First-principles data

Crystal; Symmetry; System; Method; Perpendicular strain ε_⊥ along the (0001) normal [%]
MgZn₂O₃; P3̄m1; +1.5% biaxial strain in the (0001) plane; DFT (PBEsol); -1.063
ordered MoS₁.₅Te₀.₅; P6̄m2; -1% biaxial strain in the (0001) plane; PBE+D3(BJ); 0.448
ordered MnPS₁.₅Se₁.₅; R3; -0.5% biaxial strain in the (0001) plane; r2SCAN+rVV10; 0.239
ordered VW₀.₅Mo₀.₅Te₄; P3m1; +0.5% biaxial strain in the (0001) plane; rev-vdW-DF2; -0.372
ordered W₀.₂₅Mo₀.₇₅N; P3̄m1; +1.5% biaxial strain in the (0001) plane; DFT (PBE); -0.842
K3S2O; P3; -1.6% biaxial strain in the (0001) plane; DFT (PBE); 1.254
magnesium orthogermanate; P3̄m1; -1% biaxial strain in the (0001) plane; DFT (PBE); 0.358
CaMn₂As₂; P3̄m1; -2% biaxial strain in the (0001) plane; DFT (PBE); 1.211
ordered Ge₀.₁₂₅Si₀.₈₇₅; R3; -1.5% biaxial strain in the (0001) plane; DFT (PBEsol); 0.881
IrRhCo₈; P3m1; +0.75% biaxial strain in the (0001) plane; DFT (PBE); -0.438
GeBiSb₃Te₇; P3m1; +1% biaxial strain in the (0001) plane; rev-vdW-DF2; -1.083
EuPbSeTe; R3m; -0.75% biaxial strain in the (0001) plane; DFT (PBEsol); 0.785
KO3Br; R3m; -2% biaxial strain in the (0001) plane; DFT (PBE); 2.224
AlB2-type VB2; P6/mmm; -2% biaxial strain in the (0001) plane; DFT (PBE); 1.100
α-quartz-type aluminium orthophosphate; -; -1.6% biaxial strain in the (0001) plane; DFT (PBEsol); 0.375
ordered Sc₀.₄In₀.₄Al₀.₂N; R3m; +2.4% biaxial strain in the (0001) plane; DFT (PBEsol); -1.141
hexagonal RbMgF3; P63/mmc; -1.2% biaxial strain in the (0001) plane; DFT (PBEsol); 0.711
MgZn₂S₂Se; P3m1; -3% biaxial strain in the (0001) plane; DFT (PBE); 2.036
LaYAlGaO6; R3; +3% biaxial strain in the (0001) plane; DFT (PBE); -1.593
ScFe₃Mn₃Sn₆; P6mm; +0.75% biaxial strain in the (0001) plane; DFT (PBE); -0.318
Sn₄Ge₇Si; P3m1; +1.6% biaxial strain in the (0001) plane; DFT-LDA; -0.703
hafnium(III) nitride; P6₃/mmc; +3% biaxial strain in the (0001) plane; DFT (PBEsol); -1.273
CoNiIn; P3m1; +2% biaxial strain in the (0001) plane; DFT (PBEsol); -1.149
TaHf₄C₂N₃; R3̄m; +0.8% biaxial strain in the (0001) plane; DFT (PBEsol); -0.634